Calculated properties

At the r2SCAN+U+rVV10 level, RbTl2MnCl5 in I4/mcm shows an electron effective mass m<sub>n</sub>* (density of states) of 0.99 m0, an effective density of states for electrons at room temperature of 2.5e+19 per cm³, a gap to the next-higher conduction band in the same spin channel of 0.35 eV, a hole effective mass m<sub>p</sub>* of 1.0 m0, a hole density-of-states effective mass of 3.5 m0 and a 300 K effective density of valence-band states N<sub>V</sub> of 1.6e+20 per cm³.
At the r2SCAN+rVV10 level, C<sub>20</sub>H<sub>40</sub>N<sub>4</sub>P<sub>2</sub> in P-1, triclinic shows an electron effective mass m<sub>n</sub>* (density of states) of 5.7 m0, an effective density of states for electrons at room temperature of 3.4e+20 per cm³, a gap to the next-higher conduction band of 0.06 eV, a hole effective mass m<sub>p</sub>* of 5.7 m0, a hole density-of-states effective mass of 6.0 m0 and a 300 K effective density of valence-band states N<sub>V</sub> of 3.7e+20 per cm³.
According to r2SCAN+U, CoTeO<sub>4</sub> in P2<sub>1</sub>/c, monoclinic has an electron effective mass m<sub>n</sub>* (density of states) of 0.43 m0, an effective density of states for electrons at room temperature of 7e+18 per cm³, a gap to the next-higher conduction band in the same spin channel of 0.99 eV, a hole effective mass m<sub>p</sub>* of 6.7 m0, a hole density-of-states effective mass of 11 m0 and a 300 K effective density of valence-band states N<sub>V</sub> of 8.7e+20 per cm³.
According to r2SCAN+rVV10, C<sub>10</sub>H<sub>16</sub>N<sub>2</sub>S<sub>2</sub> in C2/c, monoclinic has an electron effective mass m<sub>n</sub>* (density of states) of 5.7 m0, an effective density of states for electrons at room temperature of 3.4e+20 per cm³, a gap to the next-higher conduction band of 0.07 eV, a hole effective mass m<sub>p</sub>* of 8.7 m0, a hole density-of-states effective mass of 10 m0 and a 300 K effective density of valence-band states N<sub>V</sub> of 8.5e+20 per cm³.